With r2SCAN+rVV10, we obtain for MoO₇ScV (Pnma) a net magnetic moment of 0.0 μB/atom. Experimentally, MnNiO3 (R-3) has a saturation moment per atom of 0.088 μB (298 K, room temperature, not ground state). Calculations on ilmenite-type MnNiO₃ with r2SCAN meta-GGA yield a net magnetic moment of 0.2 μB/atom. With r2SCAN meta-GGA, we obtain for Fe₅Nb₄Sb₄ (P-43m) a net magnetic moment of 0.2 μB/atom. Calculations on O₄SnZn₂ (C2/m) with r2SCAN+rVV10 yield a net magnetic moment of 0.0 μB/atom. Calculations on C₂FIn₃ (Pm) with r2SCAN meta-GGA yield a net magnetic moment of 0.0 μB/atom. Calculations on BaCaTe₆Tl₈ (I4/m) with r2SCAN+rVV10 yield a net magnetic moment of 0.0 μB/atom. With r2SCAN meta-GGA, we obtain for AlNbO₆Pt (P312) a net magnetic moment of 0.0 μB/atom. With r2SCAN meta-GGA, we obtain for AgAuCs₂ (Fm-3m) a net magnetic moment of 0.0 μB/atom. With r2SCAN meta-GGA, we obtain for MgO₆Tc₂Zn (R3) a net magnetic moment of 0.0 μB/atom. Calculations on AlCuNi₃TaZn₂ (P4/nmm) with r2SCAN meta-GGA yield a net magnetic moment of 0.0 μB/atom. With r2SCAN meta-GGA, we obtain for Ag₄BaHf (P6/mmm) a net magnetic moment of 0.0 μB/atom. With r2SCAN+U+rVV10, we obtain for Cs₂O₉S₂V (Cc) (remark: the magnetic order is undecided) a net magnetic moment of 0.0 μB/atom.